First-principles data

DD-PBE0 on HSE06 geometries gives a Pd-on-Ti substitution in rutile (titanium dioxide) (charge +2, spin 1, about Cs symmetry, nucleus: Ti with 6 O at 1.81 to 2.14 Å, 2.14 Å from the atom with the most spin) (remark: a lower, rearranged state exists) an atomic spin population (Voronoi partitioning) of -0.033 electrons.